* rhombohedral magnesium gallium selenide (MgGa2Se4) [No. 166]: r²SCAN+rVV10 Raman shift of the most intense peak 87 cm⁻¹, scattering efficiency S of the strongest band at Raman shifts above 50 cm⁻¹ 2974.9 10⁻⁹ per cm and steradian, combined scattering efficiency of all Raman peaks above 50 cm⁻¹ (longitudinal optical phonons omitted) 5966.8 10⁻⁹ per cm and steradian, contribution of the strongest Raman mode to the total peak area above 50 cm⁻¹ (without longitudinal optical modes) 50 %, frequency of the highest optical mode at q = 0 neglecting LO–TO splitting 329 cm⁻¹
* Na2MgGeO4 [C2221]: r2SCAN Raman shift of the most intense peak 790 cm⁻¹, scattering efficiency S of the strongest band at Raman shifts above 50 cm⁻¹ 37.3 10⁻⁹ per cm and steradian, combined scattering efficiency of all Raman peaks above 50 cm⁻¹ (longitudinal optical phonons omitted) 100.3 10⁻⁹ per cm and steradian, contribution of the strongest Raman mode to the total peak area above 50 cm⁻¹ (without longitudinal optical modes) 37 %, frequency of the highest optical mode at q = 0 neglecting LO–TO splitting 796 cm⁻¹